According to DFT-HSE06, Li3MgO (R-3m, No. 166) has a calculated band gap of 0.00 eV.
At the DFT-PBEsol level, the (11-20) surface plane of IrZnIn2 (P63/mmc, No. 194) (d_slab = 11.1 Å) shows a calculated band gap of 0.00 eV.
At the DFT-HSE06 level, the (1 0 1) surface plane of V3Cr2Ru (P4/mmm, No. 123) (d_slab = 8.3 Å) shows a calculated band gap of 0.00 eV.
In the lab, bulk BeO (P63mc) shows a band gap of 10.5 eV (300 K, average over anisotropy). At the rMGGAC level, the (110) surface of BeO (F-43m) (10.8 Å film) shows a calculated band gap of 6.86 eV.